| formula | space group | system | functional | remark | result | measured |
|---|---|---|---|---|---|---|
| Ba3Os2RuRh3P6 | F222, orthorhombic | - | PBEsol | - | bulk modulus K 103 GPa | - |
| HfTiNbSn | P4mm, tetragonal | (110) surface, 12.3 Å film | OFR2 | - | electron work function 4.36 eV | - |
| BaAuAl2Ge | I4mm | neutral Ge vacancy, 25-atom cell | r2SCAN | - | electronic DOS in a window of about ±0.4 eV centered on the Fermi energy 0.396 states/eV per atom | - |
| Y4SnTe4 | C2/m, monoclinic | - | PBEsol | - | ΔH_f -1.30 eV/atom | - |
| Sc3Co2Pd | P4/mmm, tetragonal | - | HSE06 | - | magnetic moment per atom 0.14 μ_B/atom | - |
| Ga3BNP3 | Amm2 | neutral Ga vacancy (next to 1 N), 32-atom cell | HSE06 | - | calculated largest energy gap near the Fermi level 0.424 eV; calculated energy gap between occupied and unoccupied states 0.000 eV | - |
| La5YSb6 | C2/m | - | HSE06 | - | calculated energy gap 0.00 eV | - |
| Pb3Sn3TeSe5 | Cm, monoclinic | - | MACE-MPA-0 (machine-learned potential) | - | volume per atom 29.8 Å3/atom | - |
| Ta7Mo | I4/mmm, tetragonal | (100) surface, 11.5 Å film | r2SCAN+rVV10 | - | electron work function 4.91 eV | - |
| CuGe2P3 | Cc, monoclinic | - | r2SCAN0 | - | calculated largest energy gap near the Fermi level 1.438 eV; calculated energy gap between occupied and unoccupied states 1.438 eV | CuGe2P3 (phase not stated): band gap = 0.9 eV (298 K) |
| LaY3Si4 | Cm, monoclinic | - | rev-vdW-DF2 | doubtful: it includes the strain energy of another functional's geometry | ΔH_f -0.80 eV/atom | - |
| Pb2Ti4O9F2 | C2/m | neutral F vacancy, 34-atom cell, from the pure elements | HSE06 | doubtful: it includes the strain energy of another functional's geometry | E_form 5.26 eV | - |
| HfPtZn | Cmcm | (100) surface, 8.6 Å film | r2SCAN | - | electron work function 4.54 eV | - |
| Zr2VSe6 | R-3, rhombohedral | - | r2SCAN+D3(BJ) | - | magnetic moment per atom 0.12 μ_B/atom | - |
| TaNb2Ge2 | P4/mbm, tetragonal | (100) surface, 10.2 Å film | HSE06 | - | electron work function 4.30 eV | - |
| D019 WIr3 | - | (10-10) surface, 9.5 Å film | PBEsol | - | surface energy per unit area 3.34 J m⁻² | - |
| BaRhO6I | P312 | - | PBEsol | - | bulk modulus K 99 GPa | - |
| Ge5SiC | Imm2, orthorhombic | In on the Ge site (site 7 of 10), 5% In | r2SCAN | - | lattice parameter a 3.735 angstrom; unit-cell edge length b 3.745 angstrom; lattice parameter c 38.20 angstrom; mean dopant–neighbour distance over the 4 closest atoms 2.542 angstrom; relative change in mean atomic volume 1.708 % | - |
| Ta3B2 | P4/mbm, tetragonal | Fe on the Ta site (12-fold site), 1 in 18 | HSE12s | - | electronic DOS in a window of about ±0.4 eV centered on the Fermi energy 0.228 states/eV per atom; degree of spin polarisation around E_F -0.07 %; net μ_spin per cell 2.674 μ_B; largest on-site spin moment 3.345 μ_B | - |
| La2Co2GeSi | P4mm, tetragonal | As on the Ge site, 1 in 4 | SOGGA | doubtful: the average over energy may be far from the value at the Fermi level itself, and can even change the other way | electronic DOS in a window of about ±0.4 eV centered on the Fermi energy 0.722 states/eV per atom; degree of spin polarisation around E_F 13.46 % | - |
| CsAgS3 | C2/c, monoclinic | Sb on the S site (6-fold site), 1 in 24 | rev-vdW-DF2 | - | net μ_spin per cell 0.999 μ_B; largest on-site spin moment 0.234 μ_B | - |
| HfTiAu10Zn8 | I4/mmm | - | PBEsol | - | volume per atom 15.8 Å3/atom | - |
| In8Al15GeP24 | R3, rhombohedral | - | r2SCAN+D3(BJ)-ATM | - | largest on-site spin moment 0.145 μ_B | - |
| IrRhZn4Si2 | - | film with its surfaces parallel to the (11-20) planes, about 8 Å thick | HSE06 | - | electron work function 4.90 eV | - |